Calculated properties

With PBEsol ΔSCF on r2SCAN+rVV10 geometries, we obtain for a surface Co atom (bonded to 9 Co, and to B of the adsorbate; level with the adsorbate-free surface's top heavy atom; one of 3 alike) beside reacted BCl3 (split into BCl (on Co) and 2 × Cl (on Co)) on bare Co(0001) (coverage 1.19 per nm²) (remark: its lab check passed, but had no case like this; other products may be lower; about the mean of a spin-split line) a Co 2p3/2 core-level shift with respect to the substrate line of -0.13 eV.
Calculations on a surface Co atom (bonded to 7 Si, and to Cl of the adsorbate; 0.5 Å below the adsorbate-free surface's top heavy atom) beside reacted SiMe2Cl2 (split into C2H6ClSi (on Co) and Cl (on Co and Si)) on clean CoSi2(111) surface with Si–Co–Si trilayer termination (adsorption density 0.91 nm⁻²) with PBEsol ΔSCF on r2SCAN+rVV10 geometries (remark: its lab check passed, but had no case like this; other products may be lower) yield a Co 2p3/2 core-level shift with respect to the substrate line of -0.26 eV.